Simulation summary

We ran GGA-PBEsol on tetragonal hafnium orthosilicate [I4$_{1}$/amd, #141] (+2% biaxial strain parallel to (110), zero out-of-plane strain) and found that its energy relative to the unstrained cell is 13.97 meV/atom and its mean in-plane stress, positive in tension is 9.966 GPa.
When monoclinic K$_{4}$H$_{2}$ClBr [P2/m, #10] (-1.5% biaxial strain parallel to (001)) is calculated with PET-OMat-S (machine-learned potential), the energy relative to the unstrained cell is 1.047 meV/atom and the mean in-plane stress, positive in tension is -0.386 GPa.
We ran PET-OMat-S+D3(BJ) (machine-learned potential) on rock-salt CaO [Fm-3m] (+3% uniaxial strain along [110], other dimensions held) and found that its energy relative to the unstrained cell is 7.891 meV/atom and its uniaxial stress, positive in tension is 6.023 GPa.
We ran GGA-PBEsol on TiSiC2 [P-4m2] (+2.4% uniaxial strain along [100], other dimensions held) and found that its energy relative to the unstrained cell is 7.033 meV/atom and its uniaxial stress, positive in tension is 7.982 GPa.
When half-Heusler TaFeSb [F-43m, #216] (+1.6% biaxial strain parallel to (111)) is calculated with r²SCAN, the energy relative to the unstrained cell is 8.301 meV/atom and the mean in-plane stress, positive in tension is 4.787 GPa.
We ran GGA-PBEsol on orthorhombic ordered Ga$_{0.5}$Al$_{0.5}$N [Pmmn, #59] (+3% shear, axes [010] and [001]) and found that its energy relative to the unstrained cell is 6.367 meV/atom and its shear stress is 7.679 GPa.
We ran r²SCAN on cubic Zn$_{6}$TiO$_{8}$ [Fm-3m, #225] ([111] axis strained uniaxially by +1.5%) and found that its energy relative to the unstrained cell is 1.428 meV/atom and its uniaxial stress, positive in tension is 2.956 GPa.
When tetragonal LiLa$_{2}$CuO$_{2}$S$_{2}$ [P-4m2, #115] (-0.8% biaxial strain parallel to (100)) is calculated with r2SCAN+D4, the energy relative to the unstrained cell is 1.151 meV/atom and the mean in-plane stress, positive in tension is -1.380 GPa.
We ran rev-vdW-DF2 on 1T-HfSe2 [P-3m1] (-0.75% biaxial strain in the (0001) plane) and found that its energy relative to the unstrained cell is 1.606 meV/atom and its mean in-plane stress, positive in tension is -1.081 GPa.
When trigonal Sn$_{4}$Ge$_{7}$Si [P3m1, #156] (-3% biaxial strain parallel to (0001)) is calculated with r²SCAN (remark: doubtful), the energy relative to the unstrained cell is 20.20 meV/atom.
We ran PET-OMat-S (machine-learned potential) on cubic Ba$_{2}$TlTaO$_{6}$ [Fm-3m, #225] ([001] axis strained uniaxially by -0.8%) and found that its energy relative to the unstrained cell is 0.449 meV/atom and its uniaxial stress, positive in tension is -1.189 GPa.
We ran r2SCAN+rVV10 on monoclinic Ba$_{2}$Cu$_{2}$Cd$_{2}$S$_{5}$ [C2/m, #12] ([001] axis strained uniaxially by +2%) and found that its energy relative to the unstrained cell is 1.762 meV/atom and its uniaxial stress, positive in tension is 1.187 GPa.